{"formula": "Nb_Zn-doped MgZnO₂ (Pmc21) at 12.5% site fraction, 2.6×10²¹ Nb/cm³", "case": "long-range-ordered alloy, q = 0 dopant with periodic images, r2SCAN lattice of the undoped host, site point group m, no SOC", "xc": "HSE06 on r2SCAN geometries", "remark": "not checked against measurements; the host is distorted throughout the cell; another form is close in energy, and other methods may prefer it", "average position of the lowest majority-spin Nb d state in the conduction band above E_VBM [eV]": 5.81, "bottom of the lowest-lying majority-spin niobium d band in the conduction band above the valence-band edge [eV]": 5.24, "top of the lowest spin-majority Nb d-derived band in the CB, measured from the VBM [eV]": 6.08, "occupancy of the lowest majority-spin Nb d level in the conduction band [%]": 0.0, "Nb weight of the lowest majority-spin Nb d level in the conduction band [%]": 61}